DFT results

| formula | system | theory | remark | infrared intensity (per cell, summed over both in-plane directions) [km/mol] |
|---|---|---|---|---|
| α-cristobalite SiO2(101) surface with 4.9 single silanol groups per nm² | band of the bend of OH bonded to Hf and Si (mixed with the wag of NH2 bonded to Hf and N; one mode per cell) at the reacting site after the step O-HfCl3* + N2H4 → O-HfCl2(NHNH2)* + HCl (earlier: HfCl4 binds at O-H and loses Cl as HCl), 1.6 nm² cell | DFT-PBEsol | not checked against measurements; another conformer than in r2SCAN+rVV10; the product may have lower forms; rough, from few k-points | 2.1 |